First-principles data

## CoMn3Si (space group P2_13), double counting: fixed, bands: r2scan, kelvin: 600
r2SCAN+DMFT at 600 K with a fixed double counting results
change in resistivity ρ on lowering the assumed scattering rate from Γ to Γ/10: 5 %
paramagnetic-state power factor at 600 K from dynamical mean-field theory: 0.0 μW/(cm K²)
κ_el (DMFT, PM phase, T = 600 K): 11.6 W/(m·K)

## Bi3Np (space group Pm-3m)
r²SCAN results
remark: with spin-orbit coupling
ΔE vs. competing phases: 82 meV atom⁻¹

## silver thiophosphate (space group Pmn2_1)
an optimally tuned hybrid (PBE-based, with a spin-orbit correction) results
computed difference between the minimum direct gap and the fundamental gap with the optimally tuned hybrid functional: 0.02 eV

## AlZr4C2(001) (space group Cmcm)
r²SCAN results
WF: 3.57 eV

## InBa2O3I (space group P4/nmm), temperature: 600, bands: hse06, carriers: holes, doping: 19
strained cells' stresses (r2SCAN) results
longitudinal elastic modulus (AMSET input): 60 GPa

## Sr3Zn3Al (space group C2/m)
r²SCAN results
remark: the magnetic order is undecided
net magnetization: 0.04 μ_B/atom

## MoTiN2 (space group Pmmn)
Boltzmann equation in r2SCAN results
Wigner coherence term as a fraction of the total lattice thermal conductivity at 300 K (r2SCAN, Boltzmann transport): 0.27 %
average phonon broadening relative to mode frequency at 300 K from the BTE with the r2SCAN functional: 0.35 %

## Zn2Ge2AsP3 (space group C2), temperature: 300, mass of: As, mass: 31.0
Boltzmann equation in r2SCAN, with As's mass set to 31 results
wave-like tunneling fraction of the lattice thermal conductivity at 300 K from the Boltzmann transport equation in r2SCAN with the mass of one element altered: 0.29 %
r2SCAN BTE 4ph share of heat-carrying phonon scattering at T = 300 K with mass substitution on one element: 9.1 %
phonon mean free path at 50% cumulative lattice thermal conductivity at 300 K (BTE, r2SCAN, one element's mass changed): 446.7 nm
lattice thermal conductivity along the a axis at 300 K from the Boltzmann transport equation in r2SCAN with the atomic mass of one element changed: 38.34 W/(m·K)
b-axis lattice thermal conductivity at 300 K (BTE, r2SCAN) with the atomic mass of one element changed: 34.58 W/(m·K)
κ_ph ∥ c (300 K, phonon BTE, DFT-r2SCAN, modified mass for one element): 38.10 W/(m·K)

## AlCd2AgS4 (space group I-42m)
AMSET without the carriers' screening of phonons (r2SCAN's bands fitted to HSE06's, with spin-orbit coupling) results
electron mobility at 600 K (AMSET): 61 cm² V⁻¹ s⁻¹
n-type PF_max at 600 K calculated with AMSET: 3.4 μW/(cm K²)
thermoelectric power from AMSET for 10¹⁹ electrons/cm³ at 600 K: -198 uV/K
peak dimensionless figure of merit for electron carriers at 600 K with an assumed phonon thermal conductivity κ_ph: 0.17
AMSET electron mobility along the second-best axis at 600 K: 59 cm² V⁻¹ s⁻¹
polar optical phonon scattering rate of electrons in the pure crystal at 600 K: 116.9 per ps

## SmBi3S6 (space group P21/m)
r2SCAN+rVV10 results
ΔE_f: -0.93 eV/atom

## Al4PtLa (space group Cmcm)
r²SCAN results
density: 6.25 g/cm3
ΔE vs. competing phases: 33 meV atom⁻¹
E_coh: 4.79 eV/atom
DOS at the Fermi level: 0.33 per eV per atom

## niobium tetrabromide(31-1) (space group C2/m)
r2SCAN+rVV10 results
surface formation energy: 0.21 J m⁻²

## cubic Laves phase SrPd2 (space group Fd-3m)
fully quasi-harmonic phonons in HSE06 (with r2SCAN's k-mesh correction) results
directionally averaged coefficient of linear thermal expansion at 300 K from HSE06 within the full quasiharmonic approximation: 16.9 ppm/°C

## Sr6YRh(BO3)6 (space group R-3)
HSE results
net magnetization: 0.00 μ_B/atom

## Th5Pd2 (space group C2/c)
r²SCAN results
e-ph-limited resistivity at 300 K, minimised over current direction: 138.78 μΩ·cm

## BeAs2 (space group I4122)
r2SCAN+rVV10 results
mean atomic volume: 17.9 Å³ per atom